{"formula": "LiLuNiSi", "sg": "F-43m", "xc": "HSE06", "calculated minimum direct energy gap [eV]": 1.258, "harmonic mean of the directional hole effective masses [m0]": 0.252}
{"formula": "triclinic InGaB2As4", "sg": "P1", "case": "(001) biaxial strain, ε = -0.75%", "xc": "GW (G0W0 from HSE06)", "calculated VBM–CBM gap [eV]": 0.91}
{"formula": "Cd2Pb2SeTe3", "sg": "Fmm2", "case": "on the lattice of Cd2Hg2SeTe3", "xc": "HSE06", "calculated VBM–CBM gap [eV]": 0.42}
{"formula": "trigonal MgCdZn4Se6", "sg": "P3m1", "case": "-2.25% uniaxial strain parallel to [1-100]", "xc": "LDA", "calculated VBM–CBM gap [eV]": 0.60}
{"formula": "cubic VCrMnGe", "sg": "F-43m", "xc": "PET-OMat-S (machine-learned potential)", "compression modulus [GPa]": 165}
{"formula": "orthorhombic Mo3NbCN2", "sg": "Imm2", "xc": "PBEsol", "formation energy [eV per atom]": -0.50}
{"formula": "monoclinic Mg2Mn2S3Se", "sg": "Cm", "xc": "HSE06", "cell volume per atom [Å3/atom]": 23.3}
{"formula": "Cu2SnTe3", "sg": "Cc", "case": "-2% uniaxial strain along [001]", "xc": "r²SCAN", "cell volume per atom [Å3/atom]": 28.5}
{"formula": "cubic Rb2HgRuF6", "sg": "Fm-3m", "xc": "SevenNet-l3i5 (machine-learned potential)", "formation energy [eV per atom]": -2.03}
{"formula": "Ti6IrBi", "sg": "Pm-3", "case": "at 1.5 GPa", "xc": "r2SCAN+SOC", "calculated VBM–CBM gap [eV]": 0.00}
{"formula": "WCu2Al8", "sg": "C2/m", "xc": "r²SCAN", "mean distance d_avg of the 11 nearest atoms from the Cu site [Å]": 2.696}
{"formula": "tetragonal CaZn2As2", "sg": "P4/nmm", "xc": "HSE06", "calculated VBM–CBM gap [eV]": 0.00}